formula & symmetry & theory & remark & result \\
\hline
barium fluoride (111)/SrCuAs(0001) interface & - & r2SCAN+rVV10 & - & work of separation 0.490 J m⁻²; shortest film–substrate distance 2.54 Å; potential step due to the interface dipole -0.808 eV \\
Fd-3m Bi2Ir2O7(111) on R-3m Bi2GeTe4(0001) & - & r2SCAN+rVV10 & this method failed a lab check: work of separation & work of separation 0.724 J m⁻² \\
HfRhZn & Cmcm, No. 63 & DFT (r2SCAN) & - & W$_{ad}$ on MgO(001) (r2SCAN) 0.62 J m⁻²; interfacial energy γ with the (001) surface of MgO calculated using the r2SCAN functional 2.30 J m⁻²; r2SCAN ratio of work of adhesion on MgO(001) to work of cohesion 0.17 \\
Bi$_{2}$OS$_{2}$(001)/manganese selenide (100) stack & - & r2SCAN+rVV10 with HSE06 band edges & - & VBO (Bi$_{2}$OS$_{2}$ − MnSe) -0.915 eV; CBO (Bi$_{2}$OS$_{2}$ − MnSe) -2.17 eV \\
dititanium nitride (110)/titanium nitride (100) interface & - & r2SCAN+rVV10 & - & work of separation 3.42 J m⁻²; shortest film–substrate distance 1.95 Å; work function of Ti$_{2}$N minus that of TiN 0.585 eV \\
Cu$_{6}$Sn$_{5}$(100)/cubic hafnium oxide (110) interface & - & r2SCAN+rVV10 & this method failed a lab check: work of separation & work of separation 0.886 J m⁻² \\
titanium digermanide (010)/copper(111) interface & - & r2SCAN+rVV10 & - & work of separation 2.63 J m⁻²; shortest film–substrate distance 2.32 Å; work function of TiGe$_{2}$ minus that of Cu -0.253 eV \\
Im-3m Nb(100) on Cmce KO(010), fit 4 & - & r2SCAN+rVV10 with HSE06 band edges & this method failed a lab check: a barrier's change between two metals on one substrate & φ$_{Bn}$ 2.07 eV; φ$_{Bp}$ 2.17 eV \\